formula	space group	case	functional	remark	result
4H-silicon carbide	P6$_{3}$mc	titanium interstitial, 4H polytype, charge +2, spin 1, about C3v symmetry, nucleus: Ti with 6 C at 2.09 to 2.34 Å and 6 Si at 2.22 to 2.53 Å, part of the defect and with the most spin	PBEsol on HSE06 geometries	transition-metal guests' couplings missed their lab check; the orbital term is left out, and may be large	titanium-47 axial hyperfine parameter b, defined by A∥ = a + 2b 3.15 MHz
α-cristobalite SiO2(101) with 4.9 single silanols per nm²	-	etch step (*CH2)(*O)2SiF + HF(g) + NH3(g) → (*O)2SiF2 + *CH3 + NH3(g) (HF breaking the Si-C back bond, with NH3 as the proton's relay; CH2 in place of one of the site's O neighbours), 1.63 nm² cell	r²SCAN+rVV10	-	length of the newly formed Si-F bond in the product 1.56 angstrom; length of the newly formed C-H bond in the product 1.09 angstrom
the gas-phase dissociation BMe2(OSiH3) → BMe(OSiH3) + CH3	-	-	B2GP-PLYP-D3(BJ)//ωB97X-D3(BJ)	not checked against measurements	bond dissociation energy at 0 K 4.25 eV
one Ir atom on free-standing monolayer 1H-WSe2 with a vacancy of one W and all its six Se neighbours	-	where it lands	r²SCAN+rVV10	-	Bader charge on the Ir atom -0.78 e; Hirshfeld spin moment of Ir 0.12 μB; total magnetic moment 3 μB; shortest Ir-W distance 2.39 angstrom